Computed values

At the r²SCAN+rVV10 level, HgSnSeTe (P63mc, #186) (at 1.5 GPa) shows an atomic volume of 31.3 Å³/atom.